DFT-r2SCAN gives Sr5W3O14 [Cc] a powder d_eff of 0.80 pm/V, a largest second-harmonic generation d coefficient for all-parallel polarisations of 1.30 pm/V and a Miller δ of 0.027 pm/V.
r2SCAN+SOC predicts that Ga7Pd3 [Im-3m, no. 229] (remark: The undoped crystal's own electrons and holes change the coefficient by 10 μV/K or more up to 10²¹ per cm³ at 300 K, up to 10²¹ at 600 K and up to 10²¹ at 900 K, and the second set's often at heavier doping and lower temperature too. Those values hang on the overlap, and on giving electrons and holes the same relaxation time. HSE06 gives these bands no gap) has an intrinsic electron or hole concentration at 300 K of 2.6e+21 per cm³, an intrinsic electron or hole concentration at 600 K of 2.7e+21 per cm³ and an intrinsic electron or hole concentration at 900 K of 2.7e+21 per cm³.
r2SCAN+SOC predicts that electrons in SiTe2 [I-42d] (remark: The undoped crystal's own electrons and holes change the coefficient by 10 μV/K or more up to 10¹⁸ per cm³ at 900 K, and the second set's often at heavier doping and lower temperature too. Those values hang on the gap, and on giving electrons and holes the same relaxation time. r2SCAN usually makes a gap too narrow. HSE06 gives these bands a gap of 1.35 eV) has a thermopower at 600 K for a doping level of 1e+18 cm⁻³ of -557 μV K⁻¹, a thermopower at 600 K for a doping level of 1e+19 cm⁻³ of -361 μV K⁻¹, a thermopower at 600 K for a doping level of 1e+20 cm⁻³ of -177 μV K⁻¹ and a thermopower at 600 K for a doping level of 1e+21 cm⁻³ of -53 μV K⁻¹.
r2SCAN+SOC predicts that p-type transport in HgAg2GeTe2Se2 [Fmm2, no. 42] (remark: The undoped crystal's own electrons and holes change the coefficient by 10 μV/K or more up to 10¹⁹ per cm³ at 300 K, up to 10²⁰ at 600 K and up to 10²⁰ at 900 K, and the second set's often at heavier doping and lower temperature too. Those values, of which some even have their sign reversed, hang on the overlap, and on giving electrons and holes the same relaxation time. r2SCAN can close a real gap. HSE06 gives these bands a gap of 0.20 eV) has a peak τ-scaled power factor σS²/τ at 300 K under the constraint abs(S) ≥ 100 μV K⁻¹ of 14 ×10¹⁰ W/(m K² s).
DFT-r2SCAN predicts that ScO2 [C2/m, no. 12] has a total (electronic + ionic) dielectric constant of 12.6.
DFT-r2SCAN predicts that Y2CaO4 [Cmcm, no. 63] has an average Ca vibrational frequency ωav of 197 cm-1, an average Y vibrational frequency ωav of 197 cm-1 and an average O vibrational frequency ωav of 377 cm-1.
r2SCAN+rVV10 and r2SCAN gives YKS2 [R-3m, no. 166] a centre of the most intense infrared absorption band of 200 cm-1, an IR intensity of the most intense mode of 1236 km/mol, an infrared intensity sum of 1539 km/mol and a maximum polar LO phonon wavenumber of 323 cm-1.
DFT-r2SCAN predicts that A15 W3Si [Pm-3n, no. 223] has a superconducting pairing gap of 0.14 meV, a London penetration depth λL of 39 nm, a coherence length of 780 nm, a phonon-enhanced Sommerfeld coefficient of 5.2 mJ/(K² mol of formula units), a total density of states at EF (spin up + spin down) of 0.38 per eV per atom and a Drude plasma frequency of 6.0 eV.
r2SCAN+U predicts that FeMn2F6 [P4_2/mnm, no. 136] has an E_form of -2.81 eV per atom.
r2SCAN+SOC predicts that conduction-band electrons in InF3 [Pm-3m, no. 221] has a highest power factor normalised by the relaxation time at 300 K of 2.8 ×10¹⁰ W/(m K² s), a highest power factor normalised by the relaxation time at 600 K of 7.7 ×10¹⁰ W/(m K² s) and a highest power factor normalised by the relaxation time at 900 K of 14 ×10¹⁰ W/(m K² s).
r2SCAN+U predicts that TiGeMoO6 [P-31c] has a mean onsite force constant of the titanium atoms of 308 N/m, a mean onsite force constant of the germanium atoms of 391 N/m, a mean onsite force constant of the molybdenum atoms of 373 N/m and a mean onsite force constant of the oxygen atoms of 221 N/m.
HSE06+SOC predicts that p-type transport in RhGaZn3O6 [R3m, no. 160] (remark: The holes are so heavy that they may hop rather than move in bands, which the calculation assumes) has a highest power factor normalised by the relaxation time at 300 K of 7.7 ×10¹⁰ W/(m K² s), a highest power factor normalised by the relaxation time at 600 K of 14 ×10¹⁰ W/(m K² s) and a highest power factor normalised by the relaxation time at 900 K of 20 ×10¹⁰ W/(m K² s).
DFT-r2SCAN gives MgMnCr4Se8 [F-43m] an rms vibrational amplitude of magnesium along a single axis at T = 298 K of 0.099 angstrom, an rms vibrational amplitude of manganese along a single axis at T = 298 K of 0.097 angstrom, an rms vibrational amplitude of chromium along a single axis at T = 298 K of 0.084 angstrom and an rms vibrational amplitude of selenium along a single axis at T = 298 K of 0.088 angstrom.
r2SCAN+U predicts that columbite Nb2CoO6 has an E_form of -2.66 eV per atom.
DFT-PBEsol gives GdNbO4 [C2/c] an ε∞ of 5.15, an ε0 − ε∞ of 16.7, a real part of the refractive index of 2.27, a birefringence δ of 0.132, a normal-incidence reflectance below the band gap of 0.151 and an electronic contribution to the polarizability of 10.3 Å³ per formula unit.
DFT-r2SCAN predicts that η-UO3 has a high-frequency edge of the phonon DOS of 879 cm-1, a maximum longitudinal phonon frequency at the Gamma point of 879 cm-1, a DOS-weighted average phonon frequency ωav of 328 cm-1, a Debye temperature θD from the average phonon frequency of 629 K, a largest gap in the phonon spectrum of 10 cm-1 and an energy of zero-point lattice vibrations of 61.0 meV/atom.
r2SCAN+rVV10 predicts that Ba6Zn6ZrS14 [I4/mcm] has a Ba c-axis RMS displacement at 298 K of 0.108 angstrom, a u_rms of Ba perpendicular to c at 298 K of 0.110 angstrom, a Zn c-axis RMS displacement at 298 K of 0.098 angstrom, a u_rms of Zn perpendicular to c at 298 K of 0.107 angstrom, a Zr c-axis RMS displacement at 298 K of 0.067 angstrom and a u_rms of Zr perpendicular to c at 298 K of 0.098 angstrom.
DFT-r2SCAN predicts that NbTaMgO6 [P2_12_12, no. 18] has a phonon free energy at 50 K of 73 meV/atom, a phonon free energy at 100 K of 72 meV/atom, a phonon free energy at 200 K of 64 meV/atom, a phonon free energy at 298 K of 50 meV/atom, a phonon free energy at 600 K of -28 meV/atom and a phonon free energy at 1000 K of -187 meV/atom.
DFT-r2SCAN predicts that Ca3Pd2 [R-3] (at 600 K) (remark: metallic, and in good metals electrons carry most of the heat; by r2SCAN, their part is 36 W/(m K) at 300 K; the lattice part leaves out scattering by electrons, so may be too high) has a phonon thermal conductivity of 0.70 W/mK, a kL (no isotope scattering) of 0.70 W/mK, a phonon thermal conductivity κph in grains of size 100 nm of 0.61 W/mK, a lattice component of thermal diffusivity of 0.44 mm²/s, a constant-volume heat capacity of 1.59 MJ/(m³ K) and a heat-capacity-weighted mean anharmonic linewidth relative to frequency (%) of 5.9.
DFT-r2SCAN gives PtGeS [Pca2_1, no. 29] (600 K) a phonon frequency below which 50% of the heat is carried of 70 cm-1 and a phonon frequency below which 90% of the heat is carried of 110 cm-1.
DFT-HSE06 predicts that p-type transport in TbP [Fm-3m, no. 225] has a thermopower at 900 K for a doping level of 1e+18 cm⁻³ of -12 μV K⁻¹, a thermopower at 900 K for a doping level of 1e+19 cm⁻³ of -12 μV K⁻¹, a thermopower at 900 K for a doping level of 1e+20 cm⁻³ of -6 μV K⁻¹ and a thermopower at 900 K for a doping level of 1e+21 cm⁻³ of 39 μV K⁻¹.
r2SCAN+SOC gives C20H12FeN8Pt [P-1, no. 2] an intrinsic electron or hole concentration at 900 K of 6.2e+16 per cm³.
HSE06+SOC predicts that p-type transport in h-BN [P6_3/mmc, no. 194] has a highest power factor normalised by the relaxation time at 300 K of 36 ×10¹⁰ W/(m K² s), a highest power factor normalised by the relaxation time at 600 K of 73 ×10¹⁰ W/(m K² s) and a highest power factor normalised by the relaxation time at 900 K of 110 ×10¹⁰ W/(m K² s).
r2SCAN+SOC gives Ag2YSbS4 [P2/m, no. 10] (remark: The undoped crystal's own electrons and holes change the coefficient by 10 μV/K or more up to 10¹⁸ per cm³ at 600 K and up to 10¹⁹ at 900 K, and the second set's often at heavier doping and lower temperature too. Those values hang on the gap, and on giving electrons and holes the same relaxation time. r2SCAN usually makes a gap too narrow. HSE06 gives these bands a gap of 0.79 eV) a Seebeck coefficient α without doping (third most conductive axis, T = 300 K) of -97 μV K⁻¹, a Seebeck coefficient α without doping (third most conductive axis, T = 600 K) of 34 μV K⁻¹ and a Seebeck coefficient α without doping (third most conductive axis, T = 900 K) of 40 μV K⁻¹.